Computed values

1. In3Ga2As2Sb3(11-20) in R3m, 4.4-Å-thick slab: LDA calculated smallest valence-to-conduction band gap at the same k-point 1.452 eV
2. SrMgPt2Si2 in P-3m1, neutral missing strontium atom, 54-atom supercell: PBEsol electronic DOS in a window of about ±0.4 eV centered on the Fermi energy 0.411 states/eV per atom
3. LaMnAl11 in P-1: r2SCAN lattice parameter along the a axis 5.210 angstrom, b 6.837 angstrom, unit-cell parameter c 7.103 angstrom
4. Pd2Au3In2(1 0 0) in C2/m, 8.6-Å-thick slab: vdW-DF-C09 (remark: doubtful) electronic DOS in a window of about ±0.2 eV centered on the Fermi energy 0.401 states/eV per atom
5. RbHgBr3(0 0 1) in C2/m, 20.4-Å-thick slab: LDA (remark: doubtful: it includes the strain energy of another functional's geometry) surface energy 0.10 J/m2
6. Zr6Ni2LiCu3Al6 in P-6: PBEsol mean atomic volume 16.1 Å^3/atom
7. MgZr6Sn in P-6m2: WC electronic DOS in a window of about ±0.4 eV centered on the Fermi energy 0.954 states/eV per atom
8. Zr4TiZn(1 0 0) in Cmmm, 10.8-Å-thick slab: r2SCAN average nearest-neighbor distance ⟨d_NN⟩ 2.888 angstrom, slab thickness d between the centres of the outermost atoms 8.741 angstrom, closest atom–atom distance 2.805 angstrom
9. Fe3B4 in Immm, sulfur incorporated on the boron sublattice (9-fold site), 1 of 20 replaced: r²SCAN+rVV10 electronic DOS in a window of about ±0.4 eV centered on the Fermi energy 0.465 states/eV per atom, spin polarisation in the vicinity of the Fermi level -29.42 %, total spin moment per cell 27.79 μ_B, largest atomic spin magnetic moment 2.501 μ_B
10. vanadium pentoxide in P21/c, isolated sheet, layer count 1: r²SCAN+D3(BJ) enthalpy of formation -2.32 eV per atom
11. Zn3SSe2 in Cm, Te substituting for Se (site 1 of 4), 1 in 12: r²SCAN+D3(BJ)-ATM substitution energy E_sub 0.87 eV
12. TaNbO5 in P4/nmm: TM enthalpy of formation -2.72 eV per atom
13. BaCa3Pd8 in P3m1, neutral antisite calcium on the palladium sublattice (site 1 of 4), 36-atom cell, chemical potentials of the pure elements: r2SCAN energy of formation 0.66 eV
14. AlB2-type yttrium disilicide(10-11), 15.7-Å-thick slab: HSE06 calculated energy band gap 0.00 eV [measured: bulk YSi2 (phase not stated): band gap 0 eV (metallic, no gap)]
15. Sc5CCl8 in C2/m, iodine incorporated on the chlorine sublattice (site 2 of 4), 1 of 16 replaced: LDA electronic DOS in a window of about ±0.4 eV centered on the Fermi energy 0.379 states/eV per atom
16. Na2Sc2Ti3SnO12 in R3: r2SCAN mean atomic volume 11.2 Å^3/atom
17. TiTaMoAl in P4mm, (110) surface, 11.5 Å film: r2SCAN surface energy 2.35 J/m2
18. Hf2IrPd(0 1 0) in Cmcm, 9.6-Å-thick slab: N12 electronic DOS in a window of about ±0.2 eV centered on the Fermi energy 0.960 states/eV per atom
19. Mg4TiSiO8 in C2/m, bismuth incorporated on the silicon sublattice, 1 of 4 replaced: r²SCAN+D3(BJ)-ATM calculated widest gap in the density of states around E_F 1.334 eV, calculated HOMO-LUMO energy gap ΔE_HL 0.409 eV
20. eta-Fe5Si3, tungsten incorporated on the iron sublattice (15-fold site), 1 of 20 replaced: PBEsol electronic DOS in a window of about ±0.4 eV centered on the Fermi energy 0.879 states/eV per atom, spin polarisation in the vicinity of the Fermi level -29.60 %, total spin moment per cell 25.84 μ_B, largest atomic spin magnetic moment 1.829 μ_B
21. magnesium orthosilicate in Cmc21, selenium incorporated on the magnesium sublattice (6-fold site), 1 of 20 replaced: r²SCAN+D3(BJ) substitution energy E_sub 8.84 eV
22. B6P2AsSb3 in P3m1, neutral antimony interstitial, 48-atom cell, chemical potentials of the pure elements: SOGGA (remark: doubtful: it includes the strain energy of another functional's geometry) energy of formation 5.79 eV
23. TaPt6Ga in P4/mmm, neutral missing tantalum atom, 32-atom cell, chemical potentials of the pure elements: r2SCAN energy of formation 3.04 eV
24. Rb2LaOsO6(1 1 0) in Fm-3m, 9.0-Å-thick slab: HSE06 (remark: doubtful: it includes the strain energy of another functional's geometry) surface energy 0.64 J/m2